Simulation summary

Calculations on the point defect Fe_Ge in rutile GeO2 (charge +1, spin 3/2, about D2h symmetry, nucleus: Ge with 6 O at 1.87 to 1.97 Å, 3.47 Å from the atom with the most spin, mean of 4 alike) with r²SCAN on HSE06 geometries (remark: the isotropic part lacks core polarization) yield an a_iso(⁷³Ge) of -0.20 MHz and a uniaxial part (A∥ − A_iso)/2 of the Ge-73 hyperfine tensor of -0.07 MHz.